Formula; Case; Method; Remark; Thermochemical threshold energy at 0 K [eV]
the gas-phase dissociative ionization e⁻ + PtOF → PtO⁺ + F + 2 e⁻; -; B2GP-PLYP-D3(BJ)//ωB97X-D3(BJ); "not checked against measurements; a ground state's spin is unsure"; 13.80
the gas-phase dissociative ionization e⁻ + MnBr2 → MnBr + Br⁺ + 2 e⁻; -; CCSD(T)//ωB97X-D3(BJ); not checked against measurements; 15.57
gas-phase dissociative ionization e⁻ + Te(iPr)Cl → Te(iPr) + Cl⁺ + 2 e⁻; -; CCSD(T)//ωB97X-D3(BJ); "not checked against measurements; a structure keeps a stray imaginary mode"; 15.55
the gas-phase ion-pair formation e⁻ + c-C3F6O → C3F5O⁺ (SMILES FC(F)(F)[C]1OC1(F)F) (rearranged) + F⁻ + e⁻; parent molecule: hexafluoropropylene oxide; ωB97M-V//ωB97X-D3(BJ); not checked against measurements; 10.07
gas-phase ion-pair formation e⁻ + BH2(OSiMe3) → BH(OSiMe3)⁺ + H⁻ + e⁻; -; B2GP-PLYP-D3(BJ)//ωB97X-D3(BJ); not checked against measurements; 9.32
EI fragmentation RuO(OH)2 + e⁻ → [OH]⁺ + RuO(OH) + 2e⁻ (gas phase); -; B2GP-PLYP-D3(BJ)//ωB97X-D3(BJ); "not checked against measurements; a ground state's spin is unsure"; 16.30
gas-phase electron-impact dissociative ionization e + IrClBr → IrCl⁺ + Br + 2e; -; PBE0-D3(BJ)//ωB97X-D3(BJ); "not checked against measurements; includes a large, rough spin-orbit shift"; 12.49
reaction MoOFCl(g) + e⁻ → MoOCl⁻(g) + F(g); -; PBE0-D3(BJ)//ωB97X-D3(BJ); "not checked against measurements; a ground state's spin is unsure"; 4.22
gas-phase dissociative electron attachment e⁻ + Mo(EtCp)(CO)2(NO) → Mo(EtCp)(CO)2⁻ + NO; -; PBE0-D3(BJ)//ωB97X-D3(BJ); not checked against measurements; 1.88
gas-phase dissociative ionization e⁻ + Mg(allyl)2 → Mg(allyl)⁺ + allyl + 2 e⁻; -; r2SCAN-D4//ωB97X-D3(BJ); not checked against measurements; 8.78
the gas-phase dissociative electron attachment e⁻ + Si(OH)3 → Si(OH)2 + OH⁻; -; PBE0-D3(BJ)//ωB97X-D3(BJ); not checked against measurements; 1.86
ionizing collision of an electron with a free CClBr molecule producing CCl + Br⁺ + 2e; -; PBE0-D3(BJ)//ωB97X-D3(BJ); -; 14.43